First-principles data

compound	space group	system	method	remark	result
Sb<sub>2</sub>Ti<sub>4</sub>O<sub>11</sub>	C2/m	-	DFT (PBEsol)	-	volume 12.0 Å3/atom
Cd<sub>2</sub>SrS<sub>3</sub>	Immm	-	PET-MAD-S 1.6 (machine-learned potential)	-	incompressibility 67 GPa
CoAl2	I4/mmm	-	DFT-LDA	-	ΔE<sub>f</sub> -0.47 eV atom⁻¹
PtGeSi	F-43m	-	MACE-MPA-0 (machine-learned potential)	-	volume 17.1 Å3/atom
Mg<sub>2</sub>Cd<sub>2</sub>Hg<sub>2</sub>TeS<sub>5</sub>	C2	+3% uniaxial strain along [010], other dimensions held	MACE-MPA-0 (machine-learned potential)	-	strain energy 3.921 meV atom⁻¹; longitudinal stress in uniaxial tension (+) or compression (−) 1.524 GPa
Li<sub>2</sub>PdCu<sub>9</sub>	P-3m1	-	PET-OMat-S (machine-learned potential)	-	S-wave velocity of the polycrystalline material 2.222 km s⁻¹; Θ<sub>D</sub> (elastic) 322.7 K
CsLiHgS<sub>2</sub>	I-4m2	-	mTASK	-	m<sub>e</sub>* 0.38 m0
TiPtAu<sub>2</sub>	P4/mmm	-	HSE06 hybrid DFT	-	theoretical energy gap 0.00 eV
Mg2CdO3	Cmcm	on the lattice of Mg2ZnO3	N12-SX	-	theoretical direct gap E<sub>g</sub>,dir 5.446 eV
MgPd3Cu2	P-3m1	-	DFT (PBEsol)	-	volume 13.6 Å3/atom
MoPt<sub>8</sub>	I4/mmm	-	GFN1-xTB (tight binding)	-	frequency of the lowest Γ-point optical mode (negative values denote imaginary frequencies) -56.15 cm^-1
TiIrCu	I4mm	on the lattice of TiNiCu	r2SCAN meta-GGA	-	mean distance to the closest neighbouring atom 2.547 Å; mean bond length between the Ir site and its 10 nearest neighbours 2.571 Å
CsCl-type CoSi	Pm-3m	+6.75% shear strain between [001] and [110]	HSE06 hybrid DFT	-	density of states within about 0.2 eV of the Fermi energy 0.119 states/eV per atom; electron spin polarization in an energy window around E<sub>F</sub> 46.85 %; largest single-site spin moment (m<sub>max</sub>) 1.102 μB; strain energy 12.41 meV atom⁻¹; shearing stress 5.338 GPa
In<sub>6</sub>PBi<sub>4</sub>Sb	P3m1	-	r2SCAN meta-GGA	-	crystallographic density D<sub>x</sub> 6.498 g cm⁻³; mean distance to the closest neighbouring atom 2.815 Å; a-axis length 4.640 Å; cell length c 22.99 Å; mean bond length between the Bi site and its 4 nearest neighbours 2.894 Å
Al<sub>2</sub>W<sub>5</sub>	R-3m	-	HSE06 hybrid DFT	-	frequency of the lowest Γ-point optical mode (negative values denote imaginary frequencies) 96.12 cm^-1
Ga7AlN5As3	P3m1	-1.5% biaxial strain in the (0001) plane	DFT (PBEsol)	-	density of states within about 0.4 eV of the Fermi energy 0.102 states/eV per atom; strain energy 5.139 meV atom⁻¹; mean biaxial stress (tension positive) -3.762 GPa
inverse Heusler Fe<sub>2</sub>CoSi	F-43m	-	SCAN+rVV10	-	density of states within about 0.2 eV of the Fermi energy 0.344 states/eV per atom; avg. Fermi velocity v<sub>F</sub> 4.606 10⁵ m/s; electron spin polarization in an energy window around E<sub>F</sub> 55.11 %; largest single-site spin moment (m<sub>max</sub>) 2.769 μB
MgHgS<sub>2</sub>	Cm	-	r2SCAN meta-GGA	-	a-axis length 7.139 Å; b 3.791 Å; cell length c 7.164 Å; crystallographic density D<sub>x</sub> 5.413 g cm⁻³; mean distance to the closest neighbouring atom 2.419 Å; β angle of the conventional unit cell 113.9 degrees
Ba3CuN2O	P4/mmm	-	r2SCAN meta-GGA	without LO-TO splitting	ω<sub>max</sub>(Γ) 656 cm^-1
LiMgPtBi	F-43m	-	r2SCAN meta-GGA	-	C<sub>44</sub> 33.41 GPa; VRH Poisson's ratio 0.385; speed of sound (longitudinal, polycrystalline) 3.343 km s⁻¹; S-wave velocity of the polycrystalline material 1.448 km s⁻¹; Θ<sub>D</sub> (elastic) 184.7 K
LiCuInAlTe<sub>4</sub>	I-4	-	HSEsol	-	theoretical energy gap 2.03 eV
TiSi<sub>2</sub>C<sub>3</sub>	P6<sub>3</sub>mc	+3% uniaxial strain along [0001]	PBEsol+DMFT	-	largest persistent d-electron local moment in the paramagnet 0.000 μB; largest unscreened (instantaneous) d-shell local moment 1.462 μB
SnSi2	P3m1	-	N12	-	theoretical direct gap E<sub>g</sub>,dir 0.281 eV
AlCl3	R-3	-	CHGNet 0.3.0+D3(BJ) (machine-learned potential)	-	frequency of the lowest Γ-point optical mode (negative values denote imaginary frequencies) 98.14 cm^-1